Computed values

formula; space group; case; theory; E_vac − E_VBM [eV]
VRhAs; Pnma; (001) surface, ending in V over As, from the bulk band edges; HSE06; 3.89
Aurivillius-phase Bi2W2O9(100) slab; Pbcn, orthorhombic; half a layer of O termination above O and W, from the bulk band edges; r2SCAN; 8.28
AgCd2AlS4(001) slab; I-42m, tetragonal; half a layer of Cd termination above 2 S, from the bulk band edges; HSE06; 6.22
Ge5Si11; P1; (031) surface, ending in Ge5Si11 over Ge5Si11, from the bulk band edges; HSE06; 5.13
ordered CuIn0.5Ga0.5Se2(102) slab; I-42m, tetragonal; Se termination above Cu2InGaSe2, from the bulk band edges; r2SCAN; 5.00
Ga2GeO5(110) slab; Pnnm, orthorhombic; 2 O termination above half a layer of Ga2Ge2O2 and O, from the bulk band edges; HSE06; 10.22
Cs(C2HO4)(C2H2O4)·2H2O(-121) slab; P-1, triclinic; O termination above O and H, from the bulk band edges; r²SCAN+rVV10; 6.92
ordered In0.2Al0.8Sb(010) slab; Imm2, orthorhombic; AlSb termination above AlSb and InSb, from the bulk band edges; HSE06; 5.06
Sr3CuRhO6; C2/c; (11-1) surface, ending in Sr over Sr and 2 O, from the bulk band edges; r2SCAN; 2.66
Sr2ZnSbN(10-1) slab; P21/m, monoclinic; Sb termination above Sr, from the bulk band edges; r²SCAN+rVV10; 3.56
La5Gd3O12(001) slab; P1, triclinic; La3GdO6 termination above LaO2 and O, from the bulk band edges; r2SCAN; 4.43
MgZn2O3(010) slab; Cc, monoclinic; MgZnO2 termination above MgZnO2, from the bulk band edges; r2SCAN; 5.78
Zn5Se4S; R3m; (11-20) surface, ending in Zn5Se4S over Zn5Se4S, from the bulk band edges; r2SCAN; 5.94
Na2VO(P2O7); P21/c, monoclinic; (100) face, O (out of NaO) termination above Na (out of NaO) and OP, from the bulk band edges; r²SCAN+U; 6.44
LiCoF4(001) slab; P21/c, monoclinic; F termination above F and LiCo, from the bulk band edges; r²SCAN+U; 9.30
Ba3Y(BO3)3(31-42) slab; R-3, rhombohedral; Ba (out of Ba3B3O4) termination above O, half a layer of O, half a layer of O, Ba2B3O4 (out of Ba3B3O4) and O, from the bulk band edges; r2SCAN; 4.95